Computed values

PBEsol on r2SCAN+rVV10 geometries gives RP Ba4Hf3O10 (I4/mmm phase under +2% (001) epitaxial strain, Ruddlesden-Popper aristotype axes chosen so that a ≤ b) (remark: not checked against measurements; functionals give different space groups) a mean Born effective charge of O along a of -2.76 e, a mean Born effective charge of O along b of -2.76 e and a mean Born effective charge of O along c of -2.86 e. PBEsol on r2SCAN+rVV10 geometries gives perovskite BaTiO3 with 2 K for Ba and 2 Ta for Ti in 8 formula units (one quasi-random cell, stress-free, space group Cm, pseudocubic axes a ≤ b ≤ c) (remark: not checked against measurements) a mean Born effective charge of O along a of -3.05 e, a mean Born effective charge of O along b of -3.05 e and a mean Born effective charge of O along c of -2.91 e.